{"compound": "orthorhombic PdNi₃Si₄", "space_group": "Amm2", "system": "+2% biaxial strain in the (100) plane", "method": "PBEsol", "average volume per atom [Å^3/atom]": 12.1}
{"compound": "RbKTl2Cl4", "space_group": "P2/m", "method": "r2SCAN+SOC", "electron effective mass [m0]": 0.56}
{"compound": "In4TeS3", "space_group": "Pm", "method": "PBEsol", "electron effective mass [m0]": 0.30}
{"compound": "NiCu", "space_group": "R-3m", "method": "LDA", "remark": "doubtful: it includes the strain energy of another functional's geometry", "E_form [eV atom⁻¹]": 0.03}